Simulation summary

Formula & Space group & Case & Functional & Formation energy [eV per atom] \\
\hline
LiHoCdP2 & P-3m1, #164 & - & r²SCAN & -1.05 \\
Y2Ti3B2 & Pmmn, #59 & - & r²SCAN & -0.38 \\
SrMnO2 & Pna2_1, #33 & - & r²SCAN & -2.38 \\
FeScRuO5 & Cmc21 & - & r²SCAN+U & -2.12 \\
La3SnTe2 & P-3m1, #164 & - & r²SCAN & -1.56 \\
TiSbO3(CO2) & Cm, #8 & - & r²SCAN+U+rVV10 & -1.97 \\
Sc2RhSb & Cmcm & - & r²SCAN & -0.84 \\
YRuClO6 & P2_1/c, #14 & - & r²SCAN+rVV10 & -1.52 \\
YW4B & P2_1/m, #11 & - & r²SCAN & -0.13 \\
Ni3TiO5 & Cm, #8 & - & r²SCAN+U & -1.86 \\
SnGe2 & P4_2/ncm, #138 & - & r²SCAN & 0.12 \\
SrMnN2 & P-1 & - & r²SCAN & -0.74 \\
Ru2WO7 & P2_1, #4 & - & r²SCAN+rVV10 & -1.64 \\
VWC2 & P6_3/mmc, #194 & treated as non-magnetic & r²SCAN & -0.22 \\
Li4Ba4MgB30 & P4/m, #83 & - & r²SCAN & -0.36 \\
CuCoInO4 & Amm2, #38 & - & r²SCAN+U & -1.30 \\
MgAl3O & P4/mmm & - & r²SCAN & -0.95 \\
Hf4Ta3 & P6/mmm, #191 & - & r²SCAN & 0.13 \\
AuGeSe3 & P2_1/c, #14 & - & r²SCAN+rVV10 & -0.13 \\
ZnSnO & P3m1 & - & r²SCAN+rVV10 & -0.98 \\
CrReO4 & C2/m, #12 & - & r²SCAN+U & -2.05 \\
Bi3GaSe6 & R-3m & - & r²SCAN+rVV10 & -0.34 \\
SrZr2O5 & Cmme, #67 & - & r²SCAN & -3.42 \\
W4Fe2Ge & I4/mmm, #139 & - & r²SCAN & 0.03 \\